Sr2Pt3ZnAl4 in P-4m2 by DFT-r2SCAN -> elastic constant C11 131 GPa, elastic constant C12 62.3 GPa, elastic constant C13 86.8 GPa, elastic constant C33 125 GPa, elastic constant C44 27.3 GPa, elastic constant C66 19.6 GPa
Sc2IrPtIn4 in Amm2 by DFT-r2SCAN -> elastic constant C11 146 GPa, elastic constant C12 84.3 GPa, elastic constant C13 74.3 GPa, elastic constant C22 108 GPa, elastic constant C23 94.3 GPa, elastic constant C33 143 GPa
orthorhombic CoP by DFT-r2SCAN -> elastic constant C11 381 GPa, elastic constant C12 125 GPa, elastic constant C13 115 GPa, elastic constant C22 335 GPa, elastic constant C23 137 GPa, elastic constant C33 328 GPa
Rb2PdH4 in P42/mnm by DFT-r2SCAN -> elastic constant C11 24.9 GPa, elastic constant C12 10.9 GPa, elastic constant C13 9.3 GPa, elastic constant C33 21.3 GPa, elastic constant C44 5.7 GPa, elastic constant C66 7.9 GPa